Crystal	Symmetry	Case	Method	Magnetic moment [Bohr magnetons per atom]
MgMnGe	P4/nmm	(001) surface, 6.4 Å film	GGA-PBE	0.7